Formula; Space group; Case; Functional; Remark; Result
zinc arsenide ZnAs₄; P2₁/c, no. 14; -; DFT (r2SCAN); -; average distance from Zn to its 6 nearest neighbors 2.716 Å
SrPb2Te3; C2/m; Bi substituting for Pb, 1 in 10; mBEEF; doubtful: it includes the strain energy of another functional's geometry; substitutional energy 1.26 eV
Sr2Ir4InGe3; C222; Si substituting for Ge (4-fold site), 1 in 9; r²SCAN+D3(BJ)-ATM+SOC; -; substitutional energy -0.29 eV
Au₂Cu intermetallic; I4/mmm, no. 139; (0 0 1) surface, 22.9 Å film; DFT (PBEsol); doubtful; electronic DOS in a window of about ±0.2 eV centered on the Fermi energy 0.265 states/eV per atom
PtIn₂ intermetallic; Fm3̄m, no. 225; arsenic on the platinum site (AsPt), 1 in 8; MS-PBEl; doubtful: it includes the strain energy of another functional's geometry; substitutional energy 0.95 eV
Pt2Ni8Ga; C2/m; (100) surface, 12.3 Å film; hybrid DFT (HSE06); -; net magnetization 0.69 μB per atom
Ca3Pd; -; (010) film, about 10 Å thick, with Ba for the outermost Ca; hybrid DFT (HSE06); -; theoretical band gap 0.00 eV
Th2Fe17H3; R-3m; Hf substituting for Th, 1 in 4; DFT (PBEsol); -; "a 8.310 Å; lattice parameter c 12.00 Å; avg. dopant–NN distance (3 neighbors) 2.291 Å; volume change per atom -3.522 %"
MnFe₃Co₂ intermetallic; Cmmm, no. 65; (0 1 0) surface, 11.9 Å film; HSEsol; -; "electronic DOS in a window of about ±0.2 eV centered on the Fermi energy 0.275 states/eV per atom; spin polarization near the Fermi level -23.77 %; maximum local spin moment 3.655 μ_B"
Ir₄CuAl₅ intermetallic; P4/mmm, no. 123; -; r²SCAN+SOC; -; electronic DOS in a window of about ±0.2 eV centered on the Fermi energy 0.180 states/eV per atom
Sc₄Co intermetallic; I4/m, no. 87; (1 0 1) surface, 11.9 Å film; DFT (LDA); -; electronic DOS in a window of about ±0.2 eV centered on the Fermi energy 1.367 states/eV per atom
Au2Cu3; -; (001) film, about 15 Å thick, with Li for the outermost Au; DFT (r2SCAN); -; electron work function 2.91 eV